Within r2SCAN+rVV10, Be2ZnP2 [Ibam, #72] (spin-restricted) is found to have a cell volume per atom of 15 Å^3/atom. Within r2SCAN, K6BiSb [Fm-3m, #225] is found to have a cell volume per atom of 41 Å^3/atom. elpasolite Cs2KFeF6 was studied in r2SCAN+U, where its cell volume per atom equals 18 Å^3/atom. RbV2HTe2 [P4/mmm, #123] was studied in r2SCAN, where its cell volume per atom equals 24 Å^3/atom.